Simulation summary

At the r2SCAN+rVV10 level, Cd2P2O7 (011) (P-1, no. 2) shows a surface energy σ of 0.61 J/m2.
According to r2SCAN+rVV10, Ba8Bi4O3 (11-3) (C2, no. 5) has a surface energy σ of 0.53 J/m2.
At the r2SCAN meta-GGA level, ThMnCo4 (041) (Cmmm, no. 65) shows a surface energy σ of 1.86 J/m2.
At the r2SCAN meta-GGA level, LuBeGe (11-22) (P-6m2, no. 187) shows a surface energy σ of 1.63 J/m2.
At the r2SCAN meta-GGA level, the (100) surface of Th2CI3 (Ibam) (remark: perhaps lowered by a distortion) shows a surface energy σ of 0.16 J/m2.
According to r2SCAN meta-GGA, CaZn2F6 (11-22) (P-31m, no. 162) has a surface energy σ of 0.64 J/m2.
According to r2SCAN+rVV10, In4PbBi3 (111) (I4/mcm, no. 140) has a surface energy σ of 0.51 J/m2.
At the r2SCAN+rVV10 level, CaCd2ZnSe4 (101) (I-4, no. 82) shows a surface energy σ of 0.61 J/m2.
At the r2SCAN meta-GGA level, V5C2 (111) (C2/m, no. 12) shows a surface energy σ of 3.01 J/m2.
At the r2SCAN meta-GGA level, chalcopyrite ZnSnSb2 (116) shows a surface energy σ of 0.56 J/m2.
According to r2SCAN+rVV10, KSbS2 (120) (P2_1/c, no. 14) has a surface energy σ of 0.31 J/m2.
According to r2SCAN meta-GGA, HfNb2Mo (110) (Fm-3m, no. 225) has a surface energy σ of 2.12 J/m2.